DFT results

Ge3Si (10-10) (P6_3mc), 10.2 Å slab, dangling bonds saturated with H | WC | calculated band gap Eg: 0.86 eV